FePt5 (Cmmm) / EAM (force field) / lowest ω_opt(Γ) (< 0 if imaginary): 91.86 cm-1